Calculated properties

- BiIn3O6 (R3), +1.2% biaxial strain in the (11-20) plane: GGA-PBE cell parameter along the c axis 15.17 Å, density 7.537 g/cm^3, mean nearest-neighbour distance 2.190 Å, shortest Bi–neighbor distance in the first coordination shell 2.327 Å, distance from Bi to its farthest first-shell neighbor 2.480 Å, lattice strain Δd/d_0 of the (11-20) planes -1.145 %
- PtPd2 (I4/mmm), uniaxially strained by -1% along [100]: GGA-PBE cell parameter along the c axis 11.95 Å, density 14.73 g/cm^3, mean nearest-neighbour distance 2.760 Å, shortest Pt–neighbor distance in the first coordination shell 2.760 Å, distance from Pt to its farthest first-shell neighbor 2.796 Å, mean lateral strain ε_lat 0.373 %